Crystal & Space group & System & Method & Remark & Result \\
\hline
Fe7Ni & Im-3m & (110) surface & the study of adsorption in BEEF-vdW (on RPBE's structures) & - & BEEF-vdW ensemble spread of the O* binding energy 0.20 eV \\
VZr6Y17O36 & P1, triclinic & - & r2SCAN & the magnetic order is undecided & magnetic moment 0.03 μB per atom \\
K2SO3 & P-3m1, trigonal & - & r2SCAN & - & shear modulus 12 GPa; tensile modulus 32 GPa \\
AlTi8C4 & I4/m, tetragonal & - & r2SCAN & - & elongation of the equilibrium crystal shape 1.15; flatness of the equilibrium crystal shape 1; percentage of total facet area from the dominant form in the equilibrium morphology 28 %; mean surface energy of the equilibrium morphology 2.368 J/m^2; formation energy E_f of 5 nm NPs -0.495 eV per atom; equilibrium crystal shape (ECS) sphericity Ψ 0.95 \\